First-principles data

Task: estimate the r2SCAN+rVV10 result for Sr2CuAs2 (C2/m, no. 12).
Answer: B/G 1.53, longitudinal sound velocity 4.47 km s⁻¹, transverse sound velocity 2.64 km s⁻¹, Debye velocity 2.93 km s⁻¹, θ_Debye 299 K and minimal lattice thermal conductivity (k_min) 0.64 W/(m·K)

Task: estimate the r²SCAN result for TaNiPt4 (Cmmm, no. 65) (remark: metallic, and in good metals electrons carry most of the heat).
Answer: B/G 2.83, longitudinal sound velocity 4.45 km s⁻¹, transverse sound velocity 2.18 km s⁻¹, Debye velocity 2.45 km s⁻¹, θ_Debye 297 K and minimal lattice thermal conductivity (k_min) 0.81 W/(m·K)

Q: What does r²SCAN give for Ru9Zn7Sb8 (Fm-3m, no. 225) (remark: metallic, and in good metals electrons carry most of the heat)?
A: The B/G is 1.94, the longitudinal sound velocity is 5.22 km s⁻¹, the transverse sound velocity is 2.88 km s⁻¹, the Debye velocity is 3.21 km s⁻¹, the θ_Debye is 368 K and the minimal lattice thermal conductivity (k_min) is 0.90 W/(m·K).

Q: What does r²SCAN give for Ca8Fe3N8 (C2/m, no. 12) (remark: metallic, and in good metals electrons carry most of the heat)?
A: The B/G is 1.72, the longitudinal sound velocity is 6.67 km s⁻¹, the transverse sound velocity is 3.82 km s⁻¹, the Debye velocity is 4.24 km s⁻¹, the θ_Debye is 503 K and the minimal lattice thermal conductivity (k_min) is 1.3 W/(m·K).

Q: What does r²SCAN give for NaMgF3 (Pnma)?
A: The B/G is 1.66, the longitudinal sound velocity is 6.72 km s⁻¹, the transverse sound velocity is 3.88 km s⁻¹, the Debye velocity is 4.31 km s⁻¹, the θ_Debye is 575 K and the minimal lattice thermal conductivity (k_min) is 1.6 W/(m·K).

Q: What does r²SCAN give for Nd2Co2Al (Immm, no. 71) (remark: metallic, and in good metals electrons carry most of the heat)?
A: The B/G is 2.98, the longitudinal sound velocity is 3.87 km s⁻¹, the transverse sound velocity is 1.86 km s⁻¹, the Debye velocity is 2.10 km s⁻¹, the θ_Debye is 228 K and the minimal lattice thermal conductivity (k_min) is 0.56 W/(m·K).

Task: estimate the r²SCAN result for Zr2Pt2GaBi (I-42d, no. 122).
Answer: B/G 2.31, longitudinal sound velocity 4.41 km s⁻¹, transverse sound velocity 2.31 km s⁻¹, Debye velocity 2.59 km s⁻¹, θ_Debye 278 K and minimal lattice thermal conductivity (k_min) 0.65 W/(m·K)

Q: What does r²SCAN give for YbAuIn2 (Cmcm) (remark: metallic, and in good metals electrons carry most of the heat)?
A: The B/G is 2.03, the longitudinal sound velocity is 3.31 km s⁻¹, the transverse sound velocity is 1.80 km s⁻¹, the Debye velocity is 2.01 km s⁻¹, the θ_Debye is 210 K and the minimal lattice thermal conductivity (k_min) is 0.47 W/(m·K).

Q: What does r2SCAN+U give for Ca2MnTaO6 (P21/m)?
A: The B/G is 1.87, the longitudinal sound velocity is 6.86 km s⁻¹, the transverse sound velocity is 3.84 km s⁻¹, the Debye velocity is 4.27 km s⁻¹, the θ_Debye is 559 K and the minimal lattice thermal conductivity (k_min) is 1.6 W/(m·K).

Q: What does r2SCAN+rVV10 give for LaSeF (Pnma)?
A: The B/G is 3.66, the longitudinal sound velocity is 4.07 km s⁻¹, the transverse sound velocity is 1.82 km s⁻¹, the Debye velocity is 2.06 km s⁻¹, the θ_Debye is 209 K and the minimal lattice thermal conductivity (k_min) is 0.50 W/(m·K).

Task: estimate the r²SCAN result for ScCo6P4 (P-6m2) (remark: metallic, and in good metals electrons carry most of the heat).
Answer: B/G 1.95, longitudinal sound velocity 7.22 km s⁻¹, transverse sound velocity 3.99 km s⁻¹, Debye velocity 4.44 km s⁻¹, θ_Debye 590 K and minimal lattice thermal conductivity (k_min) 1.7 W/(m·K)

Q: What does r²SCAN give for FeNiIrZn (I-4m2, no. 119) (remark: metallic, and in good metals electrons carry most of the heat)?
A: The B/G is 3.26, the longitudinal sound velocity is 4.90 km s⁻¹, the transverse sound velocity is 2.29 km s⁻¹, the Debye velocity is 2.57 km s⁻¹, the θ_Debye is 329 K and the minimal lattice thermal conductivity (k_min) is 0.97 W/(m·K).

Task: estimate the r2SCAN+rVV10 result for K3FeS3 (P21/c).
Answer: B/G 2.16, longitudinal sound velocity 3.97 km s⁻¹, transverse sound velocity 2.12 km s⁻¹, Debye velocity 2.37 km s⁻¹, θ_Debye 236 K and minimal lattice thermal conductivity (k_min) 0.51 W/(m·K)

Task: estimate the r2SCAN+rVV10 result for La3SnO (C2/m, no. 12) (remark: metallic, and in good metals electrons carry most of the heat).
Answer: B/G 2.45, longitudinal sound velocity 3.75 km s⁻¹, transverse sound velocity 1.93 km s⁻¹, Debye velocity 2.16 km s⁻¹, θ_Debye 209 K and minimal lattice thermal conductivity (k_min) 0.45 W/(m·K)

Task: estimate the r2SCAN+U result for CaMn3V4O12 (C2/m, no. 12) (remark: metallic, and in good metals electrons carry most of the heat).
Answer: B/G 2.06, longitudinal sound velocity 8.41 km s⁻¹, transverse sound velocity 4.57 km s⁻¹, Debye velocity 5.09 km s⁻¹, θ_Debye 700 K and minimal lattice thermal conductivity (k_min) 2.1 W/(m·K)

Task: estimate the r²SCAN result for SrCuIrO6 (C2, no. 5).
Answer: B/G 2.60, longitudinal sound velocity 4.70 km s⁻¹, transverse sound velocity 2.37 km s⁻¹, Debye velocity 2.66 km s⁻¹, θ_Debye 332 K and minimal lattice thermal conductivity (k_min) 0.92 W/(m·K)